Simulation summary

When tetragonal MgLa5 (P4/mmm) is calculated with DFT-r2SCAN, the energy of formation is -0.05 eV per atom. When monoclinic Cs3Se2O8 (C2) is calculated with r²SCAN shifted to the HSE06 gap, the refractive index at 589 nm (at 4° from a) is 1.69, the refractive index at 589 nm (along b) is 1.73 and the refractive index at 589 nm (nearly perpendicular to the ab plane) is 3.64.